Within PET-OMat-S (machine-learned potential), Li10SiP2Se12 [P42mc] (-1% uniaxial strain along [100]) is found to have a strain energy of 0.182 meV atom⁻¹ and a tension-positive uniaxial stress of -0.257 GPa.

Within PET-OMat-S (machine-learned potential), Ag₂CoSiTe₄ [I4̄2m, #121] (+2.4% biaxial strain in the (001) plane, other dimensions held) is found to have a strain energy of 9.737 meV atom⁻¹ and a mean biaxial stress (tension positive) of 2.114 GPa.

MgBe₃Ge₄P₈ [C2, #5] (-2.25% biaxial strain in the (001) plane, other dimensions held) was studied in HSE06 (remark: doubtful: two programs disagree under PBEsol), where its strain energy equals 13.47 meV atom⁻¹.

K₂Cd₂STeSe [Cm, #8] (+1.5% biaxial strain in the (001) plane) was studied in CHGNet 0.3.0 (machine-learned potential), where its strain energy equals 0.714 meV atom⁻¹ and its mean biaxial stress (tension positive) equals 0.230 GPa.

Within PET-MAD-S 1.6 (machine-learned potential), beta-MoB [Cmcm, #63] (+0.5% biaxial strain in the (100) plane) is found to have a strain energy of 0.713 meV atom⁻¹ and a mean biaxial stress (tension positive) of 2.281 GPa.

In₆GaBi [P4/mmm, #123] (+3% biaxial strain in the (100) plane) was studied in BLYP (remark: doubtful), where its strain energy equals 0.896 meV atom⁻¹.

Within r2SCAN, ordered CuInSe₁.₇₅S₀.₂₅ [Imm2, #44] (-2.4% uniaxial strain along [010]) is found to have a strain energy of 3.298 meV atom⁻¹ and a tension-positive uniaxial stress of -1.755 GPa.

Within r2SCAN, RuAsSe [P2₁, #4] (+1% biaxial strain in the (001) plane) is found to have a strain energy of 3.568 meV atom⁻¹ and a mean biaxial stress (tension positive) of 3.297 GPa.

Within MACE-MPA-0 (machine-learned potential), Fe₅PdNi₆ [Cmmm, #65] (-4.5% uniaxial strain along [100]) is found to have a strain energy of 8.528 meV atom⁻¹ and a tension-positive uniaxial stress of -4.630 GPa.

AgPtCu₂ [P2/c, #13] (+2% biaxial strain in the (001) plane) was studied in PET-MAD-S 1.6 (machine-learned potential), where its strain energy equals 8.610 meV atom⁻¹ and its mean biaxial stress (tension positive) equals 4.621 GPa.

Within PET-MAD-S 1.6 (machine-learned potential), Hf₂ScN [P6₃/mmc, #194] (-3% biaxial strain in the (10-10) plane) is found to have a strain energy of 27.17 meV atom⁻¹ and a mean biaxial stress (tension positive) of -8.462 GPa.

PtAuAg₂ [R3̄m, #166] (+2.4% uniaxial strain along [0001]) was studied in PBEsol (remark: doubtful), where its strain energy equals 4.789 meV atom⁻¹.